Simulation summary

Crystal; Functional; Remark; Solute segregation energy from the preferred site in bulk niobium (negative for binding) [eV]
diffusion of cobalt along the Σ5 (210)[001] symmetrical tilt grain boundary in body-centered cubic niobium; RPBE; the same calculation in r2SCAN missed its lab check; -0.72